Computed values

[PBE+D3(BJ)] Sb₄SSe₂Te₃ [Cm, #8]: atomic volume = 28.3 Å3/atom